First-principles data

IrCuB in Fdd2, no. 43, r2SCAN-relaxed structure, c < a < b by HSE06 + Boltzmann transport with a constant mean free path (remark: the same calculation in r2SCAN missed its lab check) => apparent carrier density from the size of the mean Hall coefficient at 295 K 2.71 ×10²² cm⁻³, Hall mobility at 295 K per nm of mean free path 0.495 cm²/(V s)
YRhSn in P-62m, r2SCAN structure by PBEsol + Boltzmann transport with a constant mean free path (remark: the same calculation in r2SCAN missed its lab check; so anisotropic that a polycrystal's value can lie far from the mean) => apparent carrier density from the size of the mean Hall coefficient at 295 K 1.52 ×10²² cm⁻³, Hall mobility at 295 K per nm of mean free path 2.12 cm²/(V s)
Ni13In9 in C2/m, no. 12, r2SCAN-optimized geometry with lattice parameters b < c < a by LAK + Boltzmann transport with a constant mean free path (remark: the same calculation in r2SCAN missed its lab check) => apparent carrier density from the size of the mean Hall coefficient at 295 K 7.56 ×10²² cm⁻³, Hall mobility at 295 K per nm of mean free path 0.460 cm²/(V s)
BaNi2P2 in I4/mmm, no. 139, at the r2SCAN equilibrium geometry by r2SCAN+SOC + Boltzmann transport with a constant mean free path (remark: the same calculation in r2SCAN missed its lab check; so anisotropic that a polycrystal's value can lie far from the mean) => apparent carrier density from the size of the mean Hall coefficient at 295 K 9.61 ×10²² cm⁻³, Hall mobility at 295 K per nm of mean free path 0.613 cm²/(V s)
La2Rh3Si5 in Ibam, r2SCAN structure, axes c < a < b by PBEsol + Boltzmann transport with a constant mean free path (remark: the same calculation in r2SCAN missed its lab check) => apparent carrier density from the size of the mean Hall coefficient at 295 K 1.67 ×10²² cm⁻³, Hall mobility at 295 K per nm of mean free path 1.55 cm²/(V s)
Ca2Ni3Ge2 in Pmma, no. 51, r2SCAN-optimized geometry with lattice parameters b < c < a by LAK + Boltzmann transport with a constant mean free path (remark: the same calculation in r2SCAN missed its lab check; so anisotropic that a polycrystal's value can lie far from the mean) => apparent carrier density from the size of the mean Hall coefficient at 295 K 3.41 ×10²² cm⁻³, Hall mobility at 295 K per nm of mean free path 0.894 cm²/(V s)
LaNi2Si in R-3m, no. 166, at the r2SCAN equilibrium geometry by r2SCAN + Boltzmann transport with a constant mean free path (remark: this method missed its lab check; so anisotropic that a polycrystal's value can lie far from the mean) => apparent carrier density from the size of the mean Hall coefficient at 295 K 2.40 ×10²² cm⁻³, Hall mobility at 295 K per nm of mean free path 2.21 cm²/(V s)
Hf3Ir5B2 in P4/mbm, r2SCAN structure by LAK + Boltzmann transport with a constant mean free path (remark: the same calculation in r2SCAN missed its lab check; so anisotropic that a polycrystal's value can lie far from the mean; numerically unsure, as it hardly conducts in one direction) => apparent carrier density from the size of the mean Hall coefficient at 295 K 0.123 ×10²² cm⁻³
YNb6Sn6 in P6/mmm, no. 191, at the r2SCAN equilibrium geometry by PBEsol + Boltzmann transport with a constant mean free path (remark: the same calculation in r2SCAN missed its lab check) => apparent carrier density from the size of the mean Hall coefficient at 295 K 0.561 ×10²² cm⁻³, Hall mobility at 295 K per nm of mean free path 2.36 cm²/(V s)
Hf2Zn in I4/mmm, no. 139, at the r2SCAN equilibrium geometry by r2SCAN + Boltzmann transport with a constant mean free path (remark: this method missed its lab check) => apparent carrier density from the size of the mean Hall coefficient at 295 K 2.37 ×10²² cm⁻³, Hall mobility at 295 K per nm of mean free path 2.07 cm²/(V s)
Ba2Nb5O9 in P4/mmm, no. 123, at the r2SCAN equilibrium geometry by LAK + Boltzmann transport with a constant mean free path (remark: the same calculation in r2SCAN missed its lab check; so anisotropic that a polycrystal's value can lie far from the mean) => apparent carrier density from the size of the mean Hall coefficient at 295 K 1.80 ×10²² cm⁻³, Hall mobility at 295 K per nm of mean free path 1.12 cm²/(V s)
Sr2Bi3 in Pnna, r2SCAN structure, axes c < b < a by r2SCAN + Boltzmann transport with a constant mean free path (remark: this method missed its lab check; without dispersion, so weakly bound layers or chains may lie too far apart; so anisotropic that a polycrystal's value can lie far from the mean) => apparent carrier density from the size of the mean Hall coefficient at 295 K 0.940 ×10²² cm⁻³, Hall mobility at 295 K per nm of mean free path 1.59 cm²/(V s)
Ca5Pt2 in C2/c, no. 15, r2SCAN-optimized geometry with lattice parameters b < c < a by r2SCAN + Boltzmann transport with a constant mean free path (remark: this method missed its lab check) => apparent carrier density from the size of the mean Hall coefficient at 295 K 1.51 ×10²² cm⁻³, Hall mobility at 295 K per nm of mean free path 1.48 cm²/(V s)
α-PdBi2 in C2/m, no. 12, r2SCAN-optimized geometry with lattice parameters b < c < a by LAK + Boltzmann transport with a constant mean free path (remark: the same calculation in r2SCAN missed its lab check) => apparent carrier density from the size of the mean Hall coefficient at 295 K 2.97 ×10²² cm⁻³, Hall mobility at 295 K per nm of mean free path 1.20 cm²/(V s)
Hf4CuP in P4/mcc, r2SCAN structure by LAK + Boltzmann transport with a constant mean free path (remark: the same calculation in r2SCAN missed its lab check) => apparent carrier density from the size of the mean Hall coefficient at 295 K 2.49 ×10²² cm⁻³, Hall mobility at 295 K per nm of mean free path 1.58 cm²/(V s)
Zr2Be17 in R-3m, r2SCAN structure by LAK + Boltzmann transport with a constant mean free path (remark: the same calculation in r2SCAN missed its lab check) => apparent carrier density from the size of the mean Hall coefficient at 295 K 4.65 ×10²² cm⁻³, Hall mobility at 295 K per nm of mean free path 0.732 cm²/(V s)
Y2MgGe2 in P4/mbm, no. 127, at the r2SCAN equilibrium geometry by r2SCAN+SOC + Boltzmann transport with a constant mean free path (remark: the same calculation in r2SCAN missed its lab check) => apparent carrier density from the size of the mean Hall coefficient at 295 K 1.49 ×10²² cm⁻³, Hall mobility at 295 K per nm of mean free path 1.18 cm²/(V s)
Ta5Ga3 in I4/mcm, no. 140, at the r2SCAN equilibrium geometry by PBEsol + Boltzmann transport with a constant mean free path (remark: the same calculation in r2SCAN missed its lab check; so anisotropic that a polycrystal's value can lie far from the mean) => apparent carrier density from the size of the mean Hall coefficient at 295 K 2.92 ×10²² cm⁻³, Hall mobility at 295 K per nm of mean free path 1.00 cm²/(V s)
L10 PdHg, at the r2SCAN equilibrium geometry by HSE06 + Boltzmann transport with a constant mean free path (remark: the same calculation in r2SCAN missed its lab check) => apparent carrier density from the size of the mean Hall coefficient at 295 K 47.0 ×10²² cm⁻³, Hall mobility at 295 K per nm of mean free path 0.106 cm²/(V s)
Y4RuCd in F-43m, no. 216, at the r2SCAN equilibrium geometry by HSE06 + Boltzmann transport with a constant mean free path (remark: the same calculation in r2SCAN missed its lab check) => apparent carrier density from the size of the mean Hall coefficient at 295 K 5.02 ×10²² cm⁻³, Hall mobility at 295 K per nm of mean free path 0.168 cm²/(V s)
ScHCl in R-3m, no. 166, at the r2SCAN equilibrium geometry by HSE06 + Boltzmann transport with a constant mean free path (remark: the same calculation in r2SCAN missed its lab check; without dispersion, so weakly bound layers or chains may lie too far apart; so anisotropic that a polycrystal's value can lie far from the mean; numerically unsure, as it hardly conducts in one direction) => apparent carrier density from the size of the mean Hall coefficient at 295 K 0.0667 ×10²² cm⁻³
PbPt2O4 in P-1, no. 2, r2SCAN-relaxed structure, a < b < c by HSE06 + Boltzmann transport with a constant mean free path (remark: the same calculation in r2SCAN missed its lab check; so anisotropic that a polycrystal's value can lie far from the mean) => apparent carrier density from the size of the mean Hall coefficient at 295 K 6.13 ×10²² cm⁻³, Hall mobility at 295 K per nm of mean free path 0.328 cm²/(V s)
La3Tl5 in Cmcm, r2SCAN structure, axes b < a < c by LAK + Boltzmann transport with a constant mean free path (remark: the same calculation in r2SCAN missed its lab check) => apparent carrier density from the size of the mean Hall coefficient at 295 K 1.82 ×10²² cm⁻³, Hall mobility at 295 K per nm of mean free path 1.08 cm²/(V s)
Hf2Pt3 in I4/mmm, r2SCAN structure by LAK + Boltzmann transport with a constant mean free path (remark: the same calculation in r2SCAN missed its lab check; the lattice has imaginary phonons at 295 K in one or more functionals) => apparent carrier density from the size of the mean Hall coefficient at 295 K 6.70 ×10²² cm⁻³, Hall mobility at 295 K per nm of mean free path 0.699 cm²/(V s)